Calculated properties

| crystal | space group | system | theory | specific surface energy [J m-2] |
|---|---|---|---|---|
| NaZnSb | P4/nmm | (100) surface, 8.8 Å film | CHGNet 0.3.0 (machine-learned potential) | 0.1 |